Simulation summary

Q: What does DFT (r2SCAN) give for H diffusion along the Σ11 (113)[11̄0] symmetric tilt grain boundary in fcc Ir (remark: this method missed its lab check)?
A: The energy change on segregation from the lowest-energy site in bulk Ir (negative if energetically favourable) is -0.43 eV.